DFT results

Q: What does HSE06+SOC give for holes in the valence band of tetragonal indium tin telluride (In₂SnTe₄) in I4̄, tetragonal?
A: The maximum power factor per unit relaxation time (PF/τ) at 300 K is 20 ×10¹⁰ W/(m K² s), the maximum power factor per unit relaxation time (PF/τ) at 600 K is 47 ×10¹⁰ W/(m K² s) and the maximum power factor per unit relaxation time (PF/τ) at 900 K is 63 ×10¹⁰ W/(m K² s).

Q: What does r2SCAN+rVV10 and PBEsol+U give for NiPS4 in P-1?
A: The high-frequency dielectric constant is 6.53, the ionic dielectric constant ε_ion is 3.22, the refraction index is 2.55, the birefringence δ is 1.067, the normal-incidence reflectivity from ε_∞ is 0.191 and the electronic contribution to the polarizability is 22.4 Å³ per formula unit.